A vacant O site paired with a Zn antisite on the Ga site (Va_{O}–Zn_{Ga}) in indium gallium zinc oxide (InGaZnO4) (P2/m) (cation-ordered supercell, global-minimum configuration found per charge state) was studied in HSE06 (remark: a charge isn't stable at this strain; not checked against measurements), where its Fermi level above EV at which the stable charge state changes between +1 and -1, for a hydrostatic volume change of +1.5% equals 3.016 eV and its thermodynamic transition level ε(+1/-1) relative to the valence band maximum under +2% biaxial strain in the (001) plane equals 3.059 eV.

A Si dopant on a Hf site paired with a N dopant on an O site (Si_{Hf}–N_{O}) in hafnium zirconium oxide (HfZrO4) (Pc) (ordered alloy, ground-state structure in each charge state) was studied in HSE06 (remark: the supercell may bias an open shell's anisotropy; its two charges lie on unlike sites or axes; not checked against measurements), where its Fermi level above EV at which the stable charge state changes between +2 and -1, for a hydrostatic volume change of +1.5% equals 2.183 eV, its thermodynamic transition level ε(+2/-1) relative to the valence band maximum under -2% biaxial strain in the (001) plane equals 2.259 eV, its thermodynamic transition level ε(+2/-1) relative to the valence band maximum under +2% biaxial strain in the (001) plane equals 2.200 eV and its (+2/-1) charge transition level above the VBM at +1% strain under uniaxial stress along [100] equals 2.235 eV.